| crystal | system | method | remark | calculated centre of gravity of the minority-spin impurity band in the band gap above the top of the valence band [eV] | calculated bottom of the in-gap minority-spin impurity band, measured from the valence band maximum [eV] | calculated in-gap impurity band (IB) upper edge for minority spin (VBM = 0) [eV] | filling fraction of the minority-spin dopant-induced band in the bandgap [%] | C contribution to the minority-spin impurity band in the band gap [%] | projection of the spin-down (minority) in-gap impurity band onto the atoms adjacent to C [%] |
|---|---|---|---|---|---|---|---|---|---|
| heavily carbon-doped InAlP2 (P-4m2) with 12.5% aluminum-site substitution (1.4×10²¹ cm⁻³) | ordered alloy, periodic neutral dopants, undoped r2SCAN lattice, site symmetry m, no SOC | HSE06 on r2SCAN geometries | not checked against measurements; another form is close in energy, and other methods may prefer it; the valence band edge is ill-defined | 1.82 | 1.63 | 1.89 | 0.0 | 31 | 18 |